Calculated properties

NiGa2O4 (space group P4122) by r2SCAN+U and PBEsol+U (remark: signs depend on the cell's orientation) → piezoelectric strain constant d14 0.0 pC/N
chalcopyrite AgAlS2 (space group I-42d) by r2SCAN (remark: signs depend on the cell's orientation) → piezoelectric strain constant d14 13.5 pC/N, piezoelectric strain constant d36 4.9 pC/N